DFT results

- NbMoSi₂C₄ (#156), indium-on-molybdenum substitution, site fraction 1/4: PET-MAD-S 1.6 (machine-learned potential) energy of substitution 1.1 eV
- Rb₄CdCl₆ (#167), cesium-on-rubidium substitution (8-fold site), site fraction 1/16: r²SCAN energy of substitution -0.1 eV
- Hf₄BC₃ (#221), fluorine-on-boron substitution, site fraction 1/4: PBEsol energy of substitution -3.8 eV
- ordered Hf₀.₅Zr₀.₅As₀.₅P₀.₅ (#187), chlorine-on-phosphorus substitution, site fraction 1/8: r²SCAN energy of substitution 2.1 eV
- Fe₅Si₃ (#193), antimony-on-iron substitution (15-fold site), site fraction 1/20: LDA (remark: doubtful: it includes the strain energy of another functional's geometry) energy of substitution 2.5 eV
- Cd₂HgSe₂Te (#8), phosphorus-on-selenium substitution (site 3 of 4), site fraction 1/12: PBEsol energy of substitution 1.6 eV
- Pd₃Te₄ (#12), iodine-on-tellurium substitution (4-fold site), site fraction 1/16: HSE06 (remark: doubtful: it includes the strain energy of another functional's geometry) energy of substitution 0.4 eV
- Bi2Se3O10 (C2/c), Mn substituting for Se (3-fold site), 1 in 6: SCAN+rVV10 (remark: doubtful: it includes the strain energy of another functional's geometry) energy of substitution -2.5 eV
- V4Ru3Co (P4/mmm), Mo substituting for Ru (8-fold site), 1 in 12: vdW-DF2 (remark: doubtful: it includes the strain energy of another functional's geometry) energy of substitution -0.2 eV
- MgLaPd₂Ga (#119), silicon-on-gallium substitution, site fraction 1/5: SG4 energy of substitution -0.1 eV
- BaPtBi₃ (#1), lanthanum-on-barium substitution, site fraction 1/6: PET-MAD-S 1.6 (machine-learned potential) energy of substitution 0.0 eV
- Mg₇Y₃Ru (#194), lanthanum-on-yttrium substitution, site fraction 1/12: r2SCAN+SOC (remark: doubtful: it includes the strain energy of another functional's geometry) energy of substitution 0.1 eV
- Ge3Si5 (I-42m), Sn substituting for Ge (site 1 of 2), 1 in 24: r2SCAN+SOC (remark: doubtful: it includes the strain energy of another functional's geometry) energy of substitution 0.5 eV
- chalcopyrite copper indium disulfide (#122), vanadium-on-indium substitution, site fraction 1/8: r2SCAN+D3(BJ) energy of substitution -0.5 eV
- ordered Hf₀.₇₅Ti₀.₂₅SSe (#164), nitrogen-on-sulfur substitution (site 2 of 2), site fraction 1/12: HSE06+D3(BJ) energy of substitution 2.0 eV
- tetragonal Nb₄N₃, rhenium-on-niobium substitution (5-fold site), site fraction 1/20: SevenNet-0 (machine-learned potential) energy of substitution 2.7 eV